DFT results

Crystal & Case & Theory & Remark & ΔΔE_ads vs. clean surface (positive = weaker binding) [eV] \\
\hline
HCOO on (CH₃)₃CN/Mo(321) at a precoverage of 3.0 (CH₃)₃CN/nm² & slab area 1.67 × 10⁻¹⁴ cm² per cell & rev-vdW-DF2 & this method missed its lab check on clean surfaces; the layer rearranges into a higher form than its reference, and a lower one may exist; the layer has a lower arrangement that the search missed; the search may have missed a lower arrangement of the layer; the clean surface's cell may differ in width & 0.15 \\
HCOO adsorbed on the Rh(111) surface with 1.3 preadsorbed acetylacetonate ligands per nm² & 1.57 nm² cell, acac: acetylacetonate & r2SCAN+rVV10//rev-vdW-DF2 & the same calculation in rev-vdW-DF2 missed its lab check on clean surfaces; the slab's lower magnetic state isn't used; the clean surface's cell may differ in width & -0.15 \\
CH₃CH₂OH adsorbed on the Ir(111) surface with 1.9 preadsorbed Cp ligands per nm² & slab area 1.61 × 10⁻¹⁴ cm² per cell & rev-vdW-DF2 & this method missed its lab check on clean surfaces; the layer has a lower arrangement that the search missed; the clean surface's cell may differ in width; it binds differently on the clean surface & 0.11 \\
HCOOH adsorbed on Ru(0001) precovered with 1.9 (MeCp) per nm² & 1.59 nm² cell & r2SCAN+rVV10//rev-vdW-DF2 & the same calculation in rev-vdW-DF2 missed its lab check on clean surfaces; the clean surface's cell may differ in width & 0.04 \\
C2 adsorbed on Al/Co-terminated CoAl(110) precovered with 6.6 AlCl per nm² & 0.91 nm² cell & RPBE//rev-vdW-DF2 & the same calculation in rev-vdW-DF2 missed its lab check on clean surfaces; the program warned about an electronic state & 0.32 \\
SiH3CH3 adsorbed on Si-terminated CoSi2(111) precovered with 2.7 Me-amd per nm² & 1.49 nm² cell, Me-amd: N,N'-dimethylacetamidinate & r2SCAN+rVV10//rev-vdW-DF2 & the same calculation in rev-vdW-DF2 missed its lab check on clean surfaces; the layer rearranges into a lower form than its reference; the layer has a lower arrangement that the search missed; the clean surface's cell may differ in width & -0.20 \\
SiH₃SiHSiH₃ adsorbate on Si-terminated Mo₃Si(110) bearing 7.4 Br atoms nm⁻² & slab area 1.35 × 10⁻¹⁴ cm² per cell & r2SCAN+rVV10//rev-vdW-DF2 & the same calculation in rev-vdW-DF2 missed its lab check on clean surfaces; the layer rearranges into a higher form than its reference, and a lower one may exist; an adsorbate has partly split & 2.81 \\